First-principles data

[N12] GeLi4S6Si (space group Cm): atomic volume = 19.2 Å3/atom
[PET-OMat-S (machine-learned potential)] FeHZr (space group Pmma): atomic volume = 11.5 Å3/atom